compound, symmetry, system, functional, remark, substitution energy [eV]
ZnCuAs, Cmc2_1, "substitutional S impurity at the As site (S_{As}), 1 of 8 replaced", HSE06 hybrid DFT, -, 0.32
Lu4B3C4, P2/m, "substitutional Se impurity at the C site (Se_{C}) (site 2 of 2), 1 of 16 replaced", r2SCAN meta-GGA, -, 1.15
A15 IrV3, -, "substitutional Ge impurity at the Ir site (Ge_{Ir}), 1 of 8 replaced", DFT (PBEsol), -, 0.59
W3MoSe3Te5, P3m1, "Bi substituting for W (next to 6 Se), 1 in 9", r2SCAN meta-GGA, doubtful: it includes the strain energy of another functional's geometry, 2.75
lead(II) oxide, P6_3mc, "substitutional Bi impurity at the Pb site (Bi_{Pb}) (site 2 of 2), 1 of 16 replaced", r²SCAN+rVV10, -, 1.18
Co5RuTa2, Cmmm, "substitutional Ag impurity at the Ru site (Ag_{Ru}), 1 of 4 replaced", HSE06 hybrid DFT, -, 1.96
AlAg4Mg3, R-3m, "substitutional Cd impurity at the Al site (Cd_{Al}), 1 of 4 replaced", HSE06 hybrid DFT, doubtful: it includes the strain energy of another functional's geometry, 0.01
keithconnite (Pd20Te7), -, "substitutional Mo impurity at the Pd site (Mo_{Pd}) (site 1 of 4), 1 of 20 replaced", DFT (PBEsol), -, 1.58
SnTiZr2Te8, P2/m, "substitutional As impurity at the Te site (As_{Te}) (next to 1 Sn, 1 Ti and 1 Zr), 1 of 16 replaced", rVV10, -, 0.84
Na2K2SSe, P4mm, "substitutional I impurity at the S site (I_{S}), 1 of 4 replaced", SOGGA, doubtful, 1.03
V2WNbO8, Cm, "substitutional F impurity at the O site (F_{O}) (site 4 of 8), 1 of 24 replaced", r2SCAN meta-GGA, -, 0.14
AlIn2ScN4, Amm2, "substitutional Cd impurity at the Sc site (Cd_{Sc}), 1 of 4 replaced", DFT (PBEsol), -, 5.77
K2Te3, Pnma, "S substituting for Te (6-fold site), 1 in 24", MS1, doubtful: it includes the strain energy of another functional's geometry, 0.23
Rh2Lu Laves phase, -, "substitutional Pt impurity at the Rh site (Pt_{Rh}), 1 of 16 replaced", mBEEF, doubtful: it includes the strain energy of another functional's geometry, -0.64
ZnPd14As, Amm2, "substitutional Cu impurity at the Pd site (Cu_{Pd}) (site 1 of 7), 1 of 28 replaced", DFT (PBEsol), -, -0.18
Ag2TeI6, -, "substitutional Sb impurity at the Te site (Sb_{Te}) in a sheet, 1 of 4 replaced", HSE06 hybrid DFT, -, -0.27